Computed values

| Crystal | Symmetry | System | Method | Remark | Surface energy per unit area [J m-2] |
|---|---|---|---|---|---|
| hafnium nitride (HfN) | No. 194 | (10-10)-oriented surface, 5.4 Å thick film | r2SCAN+D3(BJ) | doubtful: it includes the strain energy of another functional's geometry | 2.4 |